Computed values

Crystal	Case	Method	Remark	Vertical PL energy, valence band hole captured by the defect at q = 0 [eV]
monoclinic HfO2	Ti in an interstitial position (Ti_i), M_tot = 1 μ_B at q = +1, M_tot = 0 μ_B at q = 0	DFT-r2SCAN	the spin is unsure; the host also self-traps holes; such energies were too low in their lab check	3.33